Calculated properties

PBE0-D3(BJ)//ωB97X-D3(BJ) run on gas-phase dissociative electron attachment e⁻ + InMe(SMe) → InMe⁻ + SMe (remark: not checked against measurements) finished: thermodynamic threshold energy at 0 K = 1.40 eV
ωB97X-D3(BJ) run on gaseous Ge(NHMe)(NEtMe)⁺, doublet, cation of: (ethylmethylamido)(methylamido)germanium finished: charge on the Ge atom from Hirshfeld population analysis (HPA) = 0.44 e, Hirshfeld charge on the methylamido ligand = 0.07 e, net Hirshfeld charge on the ethylmethylamide ligand = 0.49 e, Hirshfeld spin population on the Ge atom = 0.05, Hirshfeld spin population on the methylamido ligand = 0.03, spin population on the NMeEt fragment from Hirshfeld analysis = 0.91
RPBE on rev-vdW-DF2 geometries run on single Nb atom on freestanding pristine monolayer 1H-NbS2 (remark: the same calculation in r2SCAN+rVV10 missed its lab check) finished: binding strength at the deepest site, measured from the isolated atom (positive if bound) = 6.36 eV, relative energy of the permeation transition state (reference: isolated atom) = -3.71 eV
harmonic transition-state theory on RPBE//rev-vdW-DF2 run on O-transfer step from adsorbed CH2CO to the Rh(211) surface, CH2CO* → CH2C* + O* finished: lg(k_fwd/s⁻¹) at 200 °C = 7.1, lg(k_fwd/s⁻¹) at 300 °C = 8.1, lg(k_fwd/s⁻¹) at 400 °C = 8.9, log₁₀(k_−1/s⁻¹), reverse step, per site with θ = 1 for each reacting adsorbate, T = 300 °C = 3.9, base-10 logarithm of the reactive sticking coefficient at 300 °C = -2.4
r2SCAN+rVV10 run on low-cristobalite SiO2 (101) facet terminated by single silanols at 4.9/nm², N atom (in Cl2H3HfN2; bonded to H, N and Hf; accepting an H bond from O) of the adsorbed product of the step O-HfCl3* + N2H4 → O-HfCl2(NHNH2)* + HCl (earlier: HfCl4 binds at O-H and loses Cl as HCl), adsorbed at a surface density of 0.61 × 10¹⁴ per cm² (remark: the product may have lower forms) finished: r(N-H) = 1.01 Å, d_N-N = 1.44 Å, r(N-Hf) = 2.07 Å, H···acceptor distance of the hydrogen bond accepted from O = 1.83 Å, height z (z = 0 at the top heavy atom of the adsorbate-free surface) = 1.1 Å
rev-vdW-DF2 run on dititanium carbide (Ti2C) [#227] (remark: not checked against measurements) finished: ΔGf(200 °C), harmonic approximation = -0.692 eV atom⁻¹, ΔGf(300 °C), harmonic approximation = -0.687 eV atom⁻¹, ΔGf(400 °C), harmonic approximation = -0.683 eV atom⁻¹
transition-state theory on r2SCAN+rVV10 run on clean ruthenium (0001) surface, reaction Hf(NEtMe)4 → C12H31HfN4* + H* (by C-H scission; Hf(NEtMe)4 = tetrakis(ethylmethylamido)hafnium) at a full inhibitor layer of trimethoxy(propyl)silane (bound by Si(nPr)(OMe)3 → SiC6H15O3* + ½ H2; 1.9 per nm²), A = 1.57 nm², P = 10 Pa (remark: not checked against measurements; an unconfirmed saddle; the inhibitors move aside, over an unknown barrier; with estimated vibrations) finished: Arrhenius activation energy referenced to the adsorbed state at 250 °C = 0.88 eV, log10 of the prefactor of the reaction from the adsorbed state in s⁻¹ at 250 °C = 9.7, log10 of the rate constant from the adsorbed state in s⁻¹ at 250 °C = 1.3, log10 kr (reverse reaction, kr in s⁻¹) at 250 °C = 5.1, log10 of the reaction probability at 250 °C = -11.5
RPBE//rev-vdW-DF2 run on reaction MoBr4(g) + 8 SiH2Cl2(g) → MoSi2(s) + 4 SiCl4(g) + 2 SiBr2(g) + 8 H2(g) (remark: this method missed its lab check, putting depositions too far uphill) finished: electronic contribution to the reaction energy = -0.23 eV, ΔG at 200 °C with each gas at 1 bar = -2.57 eV, ΔG at 300 °C with each gas at 1 bar = -2.97 eV, ΔG at 400 °C with each gas at 1 bar = -3.39 eV
r2SCAN+rVV10 run on (10-10) surface of AlN with one NH2 group bonded to each outermost aluminum and one hydrogen atom to each outermost nitrogen, band of the C-H stretch of CH2 bonded to C and N (the 3rd highest in wavenumber of 3 such; 4 modes per cell) at the reacting site after the step N-H* + Hf(NEtMe)4 → N-Hf(NEtMe)3* + HNEtMe, cell covering 0.9 square nanometres (remark: noisy force constants; the product may have lower forms) finished: intensity-weighted mean harmonic frequency = 2893 1/cm, 0→1 transition wavenumber (Morse oscillator estimate) = 2757 1/cm, harmonic wavenumber ν̃ of the deuterated analogue (D instead of H) = 2116 1/cm
RPBE ΔSCF on r2SCAN+rVV10 geometries run on adsorbate-free W(110), Cl atom (bonded to 3 W of the surface; one of 2 alike) of reacted MoOCl4 (split into Cl2Mo (on W), O (on W) and 2 × Cl (on W)), adsorbed at a surface density of 0.88 × 10¹⁴ per cm² (remark: its lab check passed, but had no case like this; other products may be lower) finished: Cl 2p3/2 core-level binding energy relative to EF (calibrated against one experimental peak) = 199.50 eV
PBE0-D3(BJ)//ωB97X-D3(BJ) run on gas-phase reaction MoOCl4 + Si(OCH3)(OSiH3)3 → MoO(CH3O)Cl3 + SiCl(OSiH3)3, second reactant: a molecular model of a methoxy group; surface modeled: silica (remark: not checked against measurements) finished: singlet TS enthalpy relative to isolated reactants (T = 298 K) = 42.2 kJ mol⁻¹
PBE0-D3(BJ)//ωB97X-D3(BJ) run on the gas-phase dissociative ionization e⁻ + CoCp(PH3) → CoCp + PH3⁺ + 2 e⁻ (remark: not checked against measurements) finished: thermodynamic threshold energy at 0 K = 11.33 eV
r2SCAN+rVV10 run on tBuCOOH adsorbed on bare RuO2(110), non-dissociative adsorption, θ = 0.85 nm⁻² (remark: the slab's magnetism is unchecked; the slab's magnetism is probably much exaggerated; at best metastable, as a reacted form is lower in r2SCAN+rVV10) finished: adsorbate charge state from Bader charge analysis (net charge, electron gain negative) = 0.12 e, adsorption-induced work function change = -0.50 eV, size of the Hirshfeld-partitioned spin moment on the adsorbed species = 0.00 Bohr magnetons
HSE06 ΔSCF on r2SCAN+rVV10 geometries run on bare β-Si3N4(0001), O atom (bonded to 2 Si of the surface) of adsorbed atomic O, coverage 0.67 per nm² (remark: not checked against measurements; the surface is metastable, as it has a lower form; a bond of the surface opens) finished: O 1s binding energy shift relative to O bonded to 2 H in gas-phase H2O = -2.69 eV
PBEsol ΔSCF on r2SCAN+rVV10 geometries run on Mo(110)-(2×1) with 0.5 ML of O in threefold hollow sites, F atom (bonded to C; one of 3 alike) of intact adsorbed hexafluorobutadiene, adsorbed at a surface density of 0.89 × 10¹⁴ per cm² (remark: not checked against measurements; a bond of the surface opens) finished: F 1s binding energy shift relative to F bonded to C in gas-phase C4F6 (1.31 Å from its heavy neighbor), with the adsorbate-free surface's work function added = -3.61 eV
DD-PBE0 on r2SCAN geometries run on single Cu impurity atom in fluorosilicate glass (FSG) (SiOF) with 7% F, for q = 0, averaged over cells with only the lowest-energy site of each counted (remark: not checked against measurements; the glass is a bond-switching model) finished: solution energy referenced to the isolated Cu atom = 0.30 eV
r2SCAN with half a core hole run on amorphous multicomponent oxide with In, Ga and Zn cations in a mole ratio of 1:2:1, O atom (neighbours Ga at 1.84 Å (which has 4 O), Ga at 1.92 Å (4 O), Zn at 2.03 Å (4 O); 2.14 Å from the defect) at an O vacancy (charge 0; the missing O was bonded to 1 In, 2 Ga and 1 Zn; nearest metals Ga at 1.6 Å, In at 1.7 Å, Ga at 2.1 Å, Zn at 2.5 Å and Zn at 3.6 Å), 1 eV line broadening, absolute energy scale set by the measured peak of ZnO (remark: such values missed their lab check; a learned potential made the glass) finished: oxygen K-edge XAS onset (0.25 Mb cross-section threshold) = 531.54 eV, E_centroid (O K-edge XAS, 528–548 eV) = 539.17 eV, O K-edge XAS peak position (1st of 3 peaks) = 533.0 eV, energy of the 2nd of 3 maxima in the oxygen K-edge X-ray absorption spectrum = 537.1 eV, E_peak (O K-edge absorption, peak 3 of 3) = 543.6 eV
r²SCAN run on amorphous phase of InGaZnO4 (270 K/ps quench), O atom (neighbours Zn at 1.96 Å (which has 4 O), Zn at 1.98 Å (4 O), In at 2.05 Å (4 O); 2.93 Å from the defect) at an O vacancy (charge +2; the missing O was bonded to 1 In and 2 Zn; nearest metals Zn at 1.9 Å, Zn at 2.3 Å, In at 2.4 Å, Zn at 3.3 Å and In at 3.3 Å) (remark: such values missed their lab check; a learned potential made the glass; the sign means little, as η is near 1) finished: C_Q(¹⁷O) = 4.04 MHz, ηQ = 0.90
transition-state theory on rev-vdW-DF2//r2SCAN+rVV10 (no better than guessing on published processes) run on clean Ru(0001) surface versus an a-SiO2 surface with 4.1 OH groups per nm², initial uptake of RuO4 after the inhibitor 2,2,6,6-tetramethyl-3,5-heptanedione (enol) (100 Pa; a layer with a one-molecule gap in each cell wherever it stays), partial pressure of the precursor: 10 Pa (remark: this method missed its lab check on sticking probabilities; first steps on ideal surfaces, not a film's selectivity; one patch of a glass that a learned potential made; the limits are for a further step that takes 1 s or no time; the slab has a lower form; this approach missed its lab check on selectivity; uptake on Ru(0001) is rough; uptake on SiO2 is rough) finished: lower limit of log10 r_uptake(Ru(0001)) − log10 r_uptake(SiO2) at 150 °C = 12.2, lower limit of log10 r_uptake(Ru(0001)) − log10 r_uptake(SiO2) at 250 °C = 10.7, lower limit of log10 r_uptake(Ru(0001)) − log10 r_uptake(SiO2) at 350 °C = 9.6, upper bound for the uptake rate on Ru(0001) relative to that on SiO2, as log10, at 150 °C = 24.7, upper bound for the uptake rate on Ru(0001) relative to that on SiO2, as log10, at 250 °C = 23.1, upper bound for the uptake rate on Ru(0001) relative to that on SiO2, as log10, at 350 °C = 21.9
PBE0-D3(BJ) run on gaseous Si(GeH3)(OMe)3 finished: Si-Ge bond length (central atom to ligand) = 2.366 Å, shortest Si-O distance, centre to ligand = 1.628 Å, longest Si–O coordination distance at the Si center = 1.640 Å, intrinsic atomic orbital charge on the central Si = 1.47 e, q_Bader(Si), central atom = 2.64 e
HSE06 on r2SCAN+rVV10 geometries run on NaCl-type AlN with O substituting 6.25% of the anions, charge-balanced by vacancies on 2.08% of the cation sites, Al47N45O3 supercell, cell shape and volume relaxed to zero stress (remark: not checked against measurements) finished: VBM position with the wurtzite VBM as zero, anion-aligned = -0.07 eV, CBO with respect to the wurtzite phase (anion-aligned, positive if higher than in wurtzite) = 1.35 eV
B3LYP-D4/C-PCM run on the first intermediate in the aqueous cleavage of the Si-N bond of Si(NH2)2F-NHSiH3 (a cluster model of silicon nitride) by H3PO4, 2 further explicit waters, etchant at 1 mol/L, associative path; at this point: adduct finished: length of the Si–N bond to the leaving group = 1.721 Å, new-bond length d(Si–O) = 1.704 Å, bond angle between the newly attached and departing groups = 118 deg
B2GP-PLYP-D3(BJ)//ωB97X-D3(BJ) run on the gas-phase ion-pair formation e⁻ + NFCl2 → NFCl⁺ + Cl⁻ + e⁻ (remark: not checked against measurements) finished: thermodynamic threshold energy at 0 K = 8.60 eV
ωB97M-V//r2SCAN+rVV10 run on non-crystalline HfO2 with 6.7 F atoms per square nanometre, reaction Hf(hfac)3* + F* → Hf vacancy + HfF(hfac)3(g) at a top Hf atom (originally bonded to 5 F and 1 O), simulation cell with a 1.19 nm² cross-section parallel to the surface (remark: not checked against measurements; a state may be metastable; crowded by its periodic images; one patch of a glass that a learned potential made; the surface is metastable, as it has a lower form) finished: energy to desorb the etch product = 4.67 eV
ωB97M-V/C-PCM//B3LYP-D4 run on the aqueous cleavage of the Ge-O bond of GeCl3-OGeH3 (a cluster model of GeO2) by water, 3 further explicit waters, in pure water, associative path (remark: this method missed its lab check; the vibrations don't confirm a saddle) finished: relative Gibbs energy of TS1 (Ge-O formation, 25 °C, separated reactants taken as zero) = 33.7 kJ mol⁻¹, TS4 Gibbs energy ΔG referenced to the separate reactants at 25 °C (Ge–O bond rupture) = 38.8 kJ mol⁻¹
r2SCAN+rVV10 run on clean RuAl(110), S atom (bonded to 2 Ru and Al of the surface) of reacted COS (split into CO (on Ru) and S (on Al and Ru)), adsorbed at a surface density of 1.00 × 10¹⁴ per cm² (remark: other products may be lower) finished: minimum adsorbate–substrate bond length d(S–Ru) = 2.26 Å, d_max(S–Ru_surf) = 2.27 Å, length of the S-Al bond to the substrate = 2.38 Å, height z (z = 0 at the top heavy atom of the adsorbate-free surface) = 1.7 Å
HSE06 (relaxed in HSE06) run on an O vacancy holding one H in amorphous In-Zn oxide (In:Zn = 1:1), Fermi level at the conduction band minimum, against ½O2 and ½H2 (remark: a learned potential made the glass; not checked against measurements; some of its traps are shallow in r2SCAN, and may ionise in a larger cell) finished: standard deviation of the formation energy over sites, charge state -1 = 0.75 eV
CCSD(T)//ωB97X-D3(BJ) run on gas-phase dissociative ionization e⁻ + BF3(SMe2) → BF2(SMe2)⁺ + F + 2 e⁻ (remark: not checked against measurements) finished: thermodynamic threshold energy at 0 K = 12.45 eV
transition-state theory on r2SCAN+rVV10 run on clean TiN(100), reaction AlMe2(OiPr) → AlMe(OiPr)* + Me* (AlMe2(OiPr) = isopropoxodimethylaluminium), A = 1.16 nm², P = 10 Pa (remark: this method missed its lab check on sticking probabilities; the product can fall back, so it assumes a further step that takes 1 s; with estimated vibrations) finished: log₁₀ of the net reaction rate per surface site (s⁻¹) at 150 °C, side reactions ignored = -16.5, log₁₀ of the net reaction rate per surface site (s⁻¹) at 250 °C, side reactions ignored = -13.5, log₁₀ of the net reaction rate per surface site (s⁻¹) at 350 °C, side reactions ignored = -11.5, log₁₀ of the net reaction rate per surface site (s⁻¹) at 450 °C, side reactions ignored = -10.0
r2SCAN+rVV10 run on monoclinic Hf0.5Zr0.5O2, space group P21/c, with Lu on 12.5% and Nb on 12.5% of cation sites, fully relaxed, single Hf12Zr12Lu4Nb4O64 SQS finished: mass density = 7.988 g/cc, effective frequency of the polar phonons = 337 1/cm
PBE0-D3(BJ) run on the gas-phase reaction SrCp2 + HF → SrCpF + CpH (remark: not checked against measurements; the saddle lies below the separated products; the reactants first form a complex; the barrier from the reactants' complex may be much higher) finished: enthalpy of activation, ΔH‡, at T = 298 K for a single step, with separated reactants as the zero of enthalpy = -42.9 kJ mol⁻¹, entropy of the transition state relative to the separated reactants at 298 K and 1 bar, single step = -131 J/(mol K)
r2SCAN ΔSCF on r2SCAN+rVV10 geometries run on (111)-oriented CoSi2 with a bare surface ending in the atomic planes Si, Co, Si, surface Si atom (bonded to 3 Co, and to S of the adsorbate; 0.2 Å above the adsorbate-free surface's top heavy atom) beside adsorbed atomic S, adsorbed at a surface density of 0.91 × 10¹⁴ per cm² (remark: its lab check passed, but had no case like this; a bond of the surface opens) finished: Si 2p3/2 core-level binding energy relative to EF (calibrated against one experimental peak) = 99.26 eV, Si 2p3/2 binding energy shift relative to the substrate peak = -0.13 eV, ΔBE_initial(Si 2p3/2) vs. substrate peak = 0.10 eV, core-hole screening contribution to the Si 2p3/2 BE shift relative to the substrate signal = -0.23 eV